Simulation summary

[r²SCAN+rVV10] antipolar orthorhombic (Pbca) Hf0.5Zr0.5O2 doped with 6.25 cat.% Sr, charge-compensated by oxygen vacancies on 3.12% of the O sites, epitaxially strained to the (001) plane of the polar phase at 0% biaxial strain, in its own lowest-energy orientation, single Hf15Zr15Sr2O62 SQS: effective number of nearest neighbors of Sr = 6.1, mean bond distance of Sr to its bonded neighbours = 2.467 Å, effective number of nearest neighbors of Hf = 6.6, mean bond distance of Hf to its bonded neighbours = 2.127 Å, effective number of nearest neighbors of Zr = 6.5, mean bond distance of Zr to its bonded neighbours = 2.145 Å